We ran r2SCAN ΔSCF on r2SCAN+rVV10 geometries on an N atom (in C6H18N3Sn; bonded to 2 C and Sn) of reacted Sn(NMe2)4 (split into C6H18N3Sn (on Ir) and C2H6N (on Ir)) on bare Ir(111) (coverage 0.98 per nm²) (remark: not checked against measurements; other products may be lower) and found that its ΔE_B(N 1s), initial-state part (vs. N bound to 2 C and Sn in gas-phase Sn(NMe2)4, adsorbate-free surface WF added) is 2.03 eV. When an N atom (in C9H24HfN3; bonded to 2 C and Hf) of the adsorbed product of the step Hf(NEtMe)4 → Hf(NEtMe)3* + NEtMe* on bare TiN(100) (coverage 0.86 per nm²) is calculated with r2SCAN ΔSCF on r2SCAN+rVV10 geometries (remark: its lab check passed, but had no case like this; the product may have lower forms), the N 1s BE shift from the substrate line (initial-state part only) is 0.65 eV. We ran PBEsol ΔSCF on HSE06 geometries on an N atom (bonded to 3 Ga at 1.87 to 1.88 Å; 3.6 Å from the defect's centre; 0.8 Å into the Al0.25Ga0.75N from the interface at the N face (000-1) of Al0.25Ga0.75N) at a Si dangling bond (backed by three N) (charge 0; spin moment 1 μB; 1.0 Å into the amorphous Si3N4 from the interface at the N face (000-1) of Al0.25Ga0.75N) in a stack of polar-oriented Al0.25Ga0.75N with Si3N4 overlayers (remark: atoms' shifts narrowly missed their lab check; one small model of the interface) and found that its initial-state contribution to the N 1s core-level shift relative to the same atom without the defect is 0.01 eV and its screening part of the defect-induced N 1s core-level shift (same atom, with vs. without the defect) is -0.01 eV. When an N atom (in C6H18N3Sn; bonded to 2 C and Sn) of reacted Sn(NMe2)4 (split into C6H18N3Sn (on Ru) and C2H6N (on Ru)) on clean Ru(0001) surface (adsorbed at a surface density of 0.99 × 10¹⁴ per cm²) is calculated with r2SCAN ΔSCF on r2SCAN+rVV10 geometries (remark: not checked against measurements; other products may be lower), the ΔE_B(N 1s), initial-state part (vs. N bound to 2 C and Sn in gas-phase Sn(NMe2)4, adsorbate-free surface WF added) is 1.46 eV.